Computed values

Q: What does HSE06-D3(BJ)//r2SCAN+rVV10 give for the etch step (*O)3Si(OH) + H2O(g) + H2O(g) → (*O)2Si(OH)2 + *OH + H2O(g) (H2O breaking the Si-O back bond, with a second H2O as the proton's relay) on amorphous SiO2 with 1.4 free OH per nm² (at the Si that starts bonded to O at 1.62, O at 1.63, O at 1.65 and O at 1.66 Å, whose 1.66 Å bond breaks, 1.45 nm² cell) (remark: one patch of a glass that a learned potential made; one site of one small amorphous model; the surface is metastable, as it has a lower form)?
A: The calculated HOMO–LUMO gap of the thin slab before the step, including surface states is 6.90 eV, the slab HOMO energy vs. vacuum before the reaction step is -8.95 eV, the lowest unoccupied orbital energy of the initial slab on the absolute vacuum scale is -2.05 eV, the calculated band gap of the thin slab at the transition state, including surface states is 6.40 eV, the calculated thin-slab band gap including surface states after the reaction step and removal of any gaseous product is 7.10 eV and the position of the slab's highest occupied electronic level after the step and loss of any gaseous product (vacuum level set to zero) is -8.98 eV.

Q: What does DFT (r2SCAN) give for a complex of a La-on-Hf substitution and a Ta-on-Hf substitution (La_Hf–Ta_Hf) in monoclinic hafnium oxide (charge 0) (remark: such values missed their lab check, which had only other elements)?
A: The Hf 4f XPS binding energy shift from the pristine host (initial-state approximation, one atom 4.5 Å away from the defect center) is 0.08 eV and the Hf 4f XPS binding energy shift from the pristine host (initial-state approximation, one atom 4.7 Å away from the defect center) is -0.12 eV.